Q: What does DFT-r2SCAN give for silicon (Fd-3m) (in biaxial tension in (100), equal strains in the plane, free along its normal)?
A: The out-of-plane strain at 0.8% biaxial strain is -0.6 %, the out-of-plane strain at 2% biaxial strain is -1.5 %, the out-of-plane strain at 4% biaxial strain is -3.0 %, the out-of-plane strain at 6% biaxial strain is -4.5 %, the out-of-plane strain at 8% biaxial strain is -6.2 % and the out-of-plane strain at 10% biaxial strain is -8.1 %.

Task: estimate the DFT-r2SCAN result for carbon (Fd-3m) (in shear on (001) along [110], other stresses relaxed) (remark: past the first instability in r2SCAN).
Answer: ε_⊥ (normal to the slip plane) at shear strain γ = 21% 3.6 %, ε_⊥ (normal to the slip plane) at shear strain γ = 21.5% 3.8 %, ε_⊥ (normal to the slip plane) at shear strain γ = 21.9% 4.0 % and ε_⊥ (normal to the slip plane) at shear strain γ = 22.3% 4.1 %

Task: estimate the DFT-r2SCAN result for BN (F-43m) (in shear on (111) along [-1-12], other stresses relaxed).
Answer: ε_⊥ (normal to the slip plane) at shear strain γ = 21% 2.5 %, ε_⊥ (normal to the slip plane) at shear strain γ = 23.2% 3.6 %, ε_⊥ (normal to the slip plane) at shear strain γ = 24% 4.1 %, ε_⊥ (normal to the slip plane) at shear strain γ = 24.5% 4.5 % and ε_⊥ (normal to the slip plane) at shear strain γ = 24.9% 5.5 %

Task: estimate the DFT-r2SCAN result for iridium (Fm-3m) (in biaxial tension in (111), equal strains in the plane, free along its normal).
Answer: out-of-plane strain at 0.8% biaxial strain -0.4 %, out-of-plane strain at 2% biaxial strain -1.0 %, out-of-plane strain at 4% biaxial strain -2.0 % and out-of-plane strain at 6% biaxial strain -3.0 %

Task: estimate the DFT-r2SCAN result for an ordered alloy with S substituting for 1 of 8 N atoms in aluminum nitride (P63mc) (wurtzite structure, neutral Al8N7S cell of symmetry P3m1, in shear on (10-10) along [-12-10], other stresses relaxed) (remark: run without spin, though a magnetic state lies lower at the highest stress).
Answer: ε_⊥ (normal to the slip plane) at shear strain γ = 1.4% 0.0 %, ε_⊥ (normal to the slip plane) at shear strain γ = 3.5% 0.1 %, ε_⊥ (normal to the slip plane) at shear strain γ = 7% 0.4 %, ε_⊥ (normal to the slip plane) at shear strain γ = 10.5% 0.9 %, ε_⊥ (normal to the slip plane) at shear strain γ = 14% 1.5 % and ε_⊥ (normal to the slip plane) at shear strain γ = 17.5% 2.2 %

Q: What does DFT-r2SCAN give for tungsten (Im-3m) (in shear on (110) along [1-11], other stresses relaxed)?
A: The ε_⊥ (normal to the slip plane) at shear strain γ = 1.4% is 0.0 %, the ε_⊥ (normal to the slip plane) at shear strain γ = 3.5% is 0.1 %, the ε_⊥ (normal to the slip plane) at shear strain γ = 7% is 0.4 %, the ε_⊥ (normal to the slip plane) at shear strain γ = 10.5% is 1.0 %, the ε_⊥ (normal to the slip plane) at shear strain γ = 14% is 1.8 % and the ε_⊥ (normal to the slip plane) at shear strain γ = 17.5% is 2.7 %.

Task: estimate the DFT-r2SCAN result for niobium (Im-3m) (in shear on (001) along [100], other stresses relaxed).
Answer: ε_⊥ (normal to the slip plane) at shear strain γ = 1.4% 0.0 % and ε_⊥ (normal to the slip plane) at shear strain γ = 3.5% -0.1 %

Q: What does DFT-r2SCAN give for an ordered alloy with S on 1 of 8 P sites in InP (F-43m) (neutral In8P7S cell of symmetry F-43m, in shear on (111) along [11-2], other stresses relaxed)?
A: The ε_⊥ (normal to the slip plane) at shear strain γ = 42% is -2.4 %, the ε_⊥ (normal to the slip plane) at shear strain γ = 43.9% is -2.8 %, the ε_⊥ (normal to the slip plane) at shear strain γ = 45.5% is -3.0 %, the ε_⊥ (normal to the slip plane) at shear strain γ = 47.2% is -3.4 % and the ε_⊥ (normal to the slip plane) at shear strain γ = 49% is -3.7 %.

Q: What does DFT-r2SCAN give for nickel monoaluminide (Pm-3m) (under a constant hydrostatic pressure of 8 GPa, in shear on (110) along [001], other stresses relaxed, stress and strain counted from the hydrostatic state) (remark: past the first instability in r2SCAN)?
A: The ε_⊥ (normal to the slip plane) at shear strain γ = 21% is 6.1 %, the ε_⊥ (normal to the slip plane) at shear strain γ = 24.5% is 7.7 %, the ε_⊥ (normal to the slip plane) at shear strain γ = 28% is 9.3 % and the ε_⊥ (normal to the slip plane) at shear strain γ = 31.5% is 10.8 %.

Task: estimate the DFT-r2SCAN result for gallium nitride (P63mc) (wurtzite structure, under a constant hydrostatic pressure of 4 GPa, in shear on (0001) along [1-100], other stresses relaxed, stress and strain counted from the hydrostatic state).
Answer: ε_⊥ (normal to the slip plane) at shear strain γ = 1.4% 0.0 %, ε_⊥ (normal to the slip plane) at shear strain γ = 3.5% 0.0 %, ε_⊥ (normal to the slip plane) at shear strain γ = 7% 0.1 %, ε_⊥ (normal to the slip plane) at shear strain γ = 10.5% 0.2 %, ε_⊥ (normal to the slip plane) at shear strain γ = 14% 0.3 % and ε_⊥ (normal to the slip plane) at shear strain γ = 17.5% 0.4 %

Task: estimate the DFT-r2SCAN result for platinum (Fm-3m) (in shear on (111) along [1-10], other stresses relaxed) (remark: a lower, probably false magnetic state was set aside).
Answer: ε_⊥ (normal to the slip plane) at shear strain γ = 1.4% 0.1 %, ε_⊥ (normal to the slip plane) at shear strain γ = 2.4% 0.3 %, ε_⊥ (normal to the slip plane) at shear strain γ = 3% 0.4 %, ε_⊥ (normal to the slip plane) at shear strain γ = 3.5% 0.5 %, ε_⊥ (normal to the slip plane) at shear strain γ = 4.4% 0.8 % and ε_⊥ (normal to the slip plane) at shear strain γ = 5.2% 1.1 %

Q: What does DFT-r2SCAN give for titanium disilicide (Fddd) (C54 structure, axes b < a < c, in biaxial tension in (100), equal strains in the plane, free along its normal)?
A: The out-of-plane strain at 0.8% biaxial strain is -0.1 %, the out-of-plane strain at 2% biaxial strain is -0.3 %, the out-of-plane strain at 4% biaxial strain is -0.5 %, the out-of-plane strain at 6% biaxial strain is -0.7 % and the out-of-plane strain at 8% biaxial strain is -1.1 %.

Q: What does DFT-r2SCAN give for zirconium diboride (P6/mmm) (AlB2-type structure, in shear on (10-10) along [-12-10], other stresses relaxed)?
A: The ε_⊥ (normal to the slip plane) at shear strain γ = 19.2% is 2.1 % and the ε_⊥ (normal to the slip plane) at shear strain γ = 21% is 2.6 %.

Task: estimate the DFT-r2SCAN result for tantalum nitride (Fm-3m) (in shear on (001) along [110], other stresses relaxed) (remark: in r2SCAN the structure is unstable, or nearly so, even before it's strained).
Answer: ε_⊥ (normal to the slip plane) at shear strain γ = 35% 1.5 %, ε_⊥ (normal to the slip plane) at shear strain γ = 38.5% 2.3 %, ε_⊥ (normal to the slip plane) at shear strain γ = 40.2% 3.0 %, ε_⊥ (normal to the slip plane) at shear strain γ = 42% 4.0 %, ε_⊥ (normal to the slip plane) at shear strain γ = 42.9% 4.7 % and ε_⊥ (normal to the slip plane) at shear strain γ = 43.8% 6.1 %